{"formula": "H⁻ + BHF⁺ ion-pair channel of gas-phase BH2F under electron impact", "xc": "ωB97M-V//ωB97X-D3(BJ)", "remark": "not checked against measurements", "thermochemical threshold energy at 0 K [eV]": 11.55}
{"formula": "dissociative ionization of gas-phase IrFCl2 by electron impact to give IrCl2⁺ + F + 2e⁻", "xc": "r2SCAN-D4//ωB97X-D3(BJ)", "remark": "not checked against measurements", "thermochemical threshold energy at 0 K [eV]": 13.18}
{"formula": "gas-phase negative ion formation via e⁻ + InF3(C2H4) → InF2(C2H4) + F⁻", "xc": "B2GP-PLYP-D3(BJ)//ωB97X-D3(BJ)", "remark": "not checked against measurements", "thermochemical threshold energy at 0 K [eV]": 1.28}
{"formula": "gas-phase ion-pair formation e⁻ + tBuNH2 → (CH3)2CNH2⁺ + CH3⁻ + e⁻", "case": "parent molecule: tert-butylamine", "xc": "r2SCAN-D4//ωB97X-D3(BJ)", "remark": "not checked against measurements", "thermochemical threshold energy at 0 K [eV]": 8.53}
{"formula": "gas-phase dissociative ionization e⁻ + Te(tBu)F → TeF + tBu⁺ + 2 e⁻", "xc": "CCSD(T)//ωB97X-D3(BJ)", "remark": "not checked against measurements", "thermochemical threshold energy at 0 K [eV]": 8.97}
{"formula": "gas-phase dissociative electron attachment e⁻ + WCl5(OiPr) → WCl5 + OiPr⁻", "xc": "PBE0-D3(BJ)//ωB97X-D3(BJ)", "remark": "not checked against measurements", "thermochemical threshold energy at 0 K [eV]": 1.24}
{"formula": "gas-phase dissociative ionization e⁻ + Rh(Me-amd)(C2H4)2 → Rh(Me-amd)(C2H4) + C2H4⁺ + 2 e⁻", "case": "Me-amd: N,N'-dimethylacetamidinato", "xc": "PBE0-D3(BJ)//ωB97X-D3(BJ)", "remark": "not checked against measurements", "thermochemical threshold energy at 0 K [eV]": 11.84}
{"formula": "gas-phase dissociative electron attachment e⁻ + AlCl(NMe2)2 → Al(NMe2)2 + Cl⁻", "xc": "ωB97M-V//ωB97X-D3(BJ)", "remark": "not checked against measurements", "thermochemical threshold energy at 0 K [eV]": 1.78}
{"formula": "gas-phase negative ion formation via e⁻ + WOCl4(C2H4) → WOCl3(C2H4) + Cl⁻", "xc": "PBE0-D3(BJ)//ωB97X-D3(BJ)", "remark": "not checked against measurements", "thermochemical threshold energy at 0 K [eV]": -0.82}
{"formula": "the gas-phase ion-pair formation e⁻ + MnI(CO) → Mn(CO)⁺ + I⁻ + e⁻", "xc": "B2GP-PLYP-D3(BJ)//ωB97X-D3(BJ)", "remark": "not checked against measurements; spin-contaminated", "thermochemical threshold energy at 0 K [eV]": 6.41}
{"formula": "gas-phase ion-pair formation e⁻ + Fe(C4H6)(CO)2 → Fe(CO)2⁻ + 1,3-C4H6⁺ + e⁻", "case": "ligand: butadiene", "xc": "ωB97M-V//ωB97X-D3(BJ)", "remark": "not checked against measurements; a ground state's spin is unsure; spin-contaminated", "thermochemical threshold energy at 0 K [eV]": 9.83}
{"formula": "dissociative electron ionisation of an isolated CH molecule (products: C, H⁺, 2 e⁻)", "xc": "CCSD(T)//ωB97X-D3(BJ)", "remark": "not checked against measurements", "thermochemical threshold energy at 0 K [eV]": 17.02}
{"formula": "gas-phase dissociative ionization e⁻ + MeNH2 → CH3⁺ + NH2 + 2 e⁻", "case": "parent molecule: methylamine", "xc": "B2GP-PLYP-D3(BJ)//ωB97X-D3(BJ)", "remark": "this method's mean absolute error is over its lab check's limit", "thermochemical threshold energy at 0 K [eV]": 13.24}
{"formula": "the gas-phase dissociative ionization e⁻ + BCl(OMe) → B(OMe)⁺ + Cl + 2 e⁻", "xc": "CCSD(T)//ωB97X-D3(BJ)", "remark": "not checked against measurements", "thermochemical threshold energy at 0 K [eV]": 12.07}
{"formula": "gas-phase dissociative electron attachment e⁻ + Ga(NEt2) → Ga⁻ + NEt2", "xc": "ωB97M-V//ωB97X-D3(BJ)", "remark": "not checked against measurements; an atom's spin-orbit lowering may be too small", "thermochemical threshold energy at 0 K [eV]": 2.86}
{"formula": "production of SH⁻ plus Ge(SH) by dissociative attachment of a free electron to vapor-phase Ge(SH)2", "xc": "PBE0-D3(BJ)//ωB97X-D3(BJ)", "remark": "not checked against measurements", "thermochemical threshold energy at 0 K [eV]": 1.08}
{"formula": "gas-phase dissociative ionization e⁻ + Hf(MeCp)(NMe2)2 → Hf(MeCp)(NMe2)⁺ (rearranged) + NMe2 + 2 e⁻", "xc": "r2SCAN-D4//ωB97X-D3(BJ)", "remark": "not checked against measurements", "thermochemical threshold energy at 0 K [eV]": 9.16}
{"formula": "the gas-phase dissociative ionization e⁻ + GaF2I → GaF2⁺ + I + 2 e⁻", "xc": "PBE0-D3(BJ)//ωB97X-D3(BJ)", "remark": "not checked against measurements", "thermochemical threshold energy at 0 K [eV]": 12.22}
{"formula": "gas-phase ion-pair formation e⁻ + Ni(CO)2(thf) → Ni(CO)2⁻ + THF⁺ + e⁻", "case": "thf: tetrahydrofuran", "xc": "B2GP-PLYP-D3(BJ)//ωB97X-D3(BJ)", "remark": "not checked against measurements; the double hybrid and the other functionals disagree; spin-contaminated", "thermochemical threshold energy at 0 K [eV]": 11.75}
{"formula": "gas-phase dissociative electron attachment e⁻ + SiH2(NMe3) → SiH2⁻ + NMe3", "xc": "ωB97M-V//ωB97X-D3(BJ)", "remark": "not checked against measurements", "thermochemical threshold energy at 0 K [eV]": 0.39}
{"formula": "the gas-phase ion-pair formation e⁻ + EtOH → CH2OH⁺ + CH3⁻ + e⁻", "case": "parent molecule: ethanol", "xc": "CCSD(T)//ωB97X-D3(BJ)", "remark": "not checked against measurements", "thermochemical threshold energy at 0 K [eV]": 11.12}
{"formula": "dissociative ionization of gas-phase SO2F2 by electron impact to give SOF2⁺ + O + 2e⁻", "xc": "r2SCAN-D4//ωB97X-D3(BJ)", "remark": "not checked against measurements", "thermochemical threshold energy at 0 K [eV]": 16.19}
{"formula": "gas-phase ion-pair formation e⁻ + Me-amd → CH3NCNCH3⁺ + CH3⁻ + e⁻", "case": "parent molecule: the neutral radical of the N,N'-dimethylacetamidinato ligand", "xc": "B2GP-PLYP-D3(BJ)//ωB97X-D3(BJ)", "remark": "not checked against measurements", "thermochemical threshold energy at 0 K [eV]": 9.65}
{"formula": "gas-phase dissociative ionization e⁻ + SiCl3(dmae) → SiCl3 + dmae⁺ (rearranged) + 2 e⁻", "case": "dmae: 2-dimethylaminoethoxo", "xc": "PBE0-D3(BJ)//ωB97X-D3(BJ)", "remark": "not checked against measurements", "thermochemical threshold energy at 0 K [eV]": 9.75}